We ran LDA on the (100) surface of alpha-cristobalite SiO2 (P43212) (10.2 Å film) and found that its CBM depth below vacuum is 5.3 eV. Experiment gives SiO2 (amorphous) an electron affinity of 0.9 eV (300 K, approximate).